Simulation summary

At the r2SCAN ΔSCF level, low-density a-InGaZnO₄ (ρ = 4.75 g/cm³) (defect-free, quenched sample 2) (remark: such values missed their lab check; a learned potential made the glass) shows a change in the mean O 1s − In 3d binding energy difference relative to crystalline In₂O₃ of 0.21 eV, a change in the mean core-level separation Eb(O 1s) − Eb(Ga 2p) compared with the β-Ga₂O₃ crystal of -0.30 eV and a change in the mean O 1s − Zn 2p binding energy difference relative to crystalline ZnO of -0.28 eV.